Simulation summary

Crystal, Symmetry, Case, Functional, Calculated bandgap [eV], observed
Ge6SSe6Sn2Te, "Imm2, No. 44", -, PBEsol, 0.00, -
Ba3O3Sr, "R3m, No. 160", -, evGW@r2SCAN, 0.65, -
magnesium orthogermanate (Mg2GeO4), "Cmc2_1, No. 36", -, N12-SX, 5.70, "Mg2GeO4 (spinel, Fd-3m): optical gap 5.1 eV (film, spectroscopic ellipsometry)"
Au4YZn3, "R-3m, No. 166", "(10-10) face, 5.1 Å film", HSE06, 0.00, -
Ga3RuZr2, "P6_3/mmc, No. 194", "(10-10) face, 13.5 Å film", HSE06, 0.00, -
AlIn8, -, "thin (100)-oriented layer, about 10 Å thick, with Ga for the outermost In", WC, 0.00, -
GaAlNP, Pmc21, "(110) surface, 6.1 Å film", r2SCAN+D3(BJ)-ATM, 2.77, -
Au4Cu2Zn3, "C2/m, No. 12", "(001) face, 11.8 Å film", HSE06, 0.00, -
Na2Li2SrP2, R-3m, "(11-20) surface, 6.6 Å film", PBEsol, 0.65, -
MnTaTi, "I4mm, No. 107", -, r2SCAN+rVV10, 0.00, -
Ga3YZn, -, "thin (100)-oriented layer, about 8 Å thick, with In for the outermost Ga", HSE06, 0.00, -
MoTa3W5, "Imm2, No. 44", -, PBEsol, 0.00, -
AgCl6CsTe, "P312, No. 149", "(11-20) face, 6.9 Å film", LDA, 1.96, -
Ag5PZn, "P4/mmm, No. 123", -, HSE06, 0.00, -
Cu2PdPt3Rh3Ti3, "P-1, No. 2", -, HSE06, 0.00, -
In6Pd2Rh, "P-3m1, No. 164", "(11-20) face, 4.5 Å film", HSE06, 0.00, -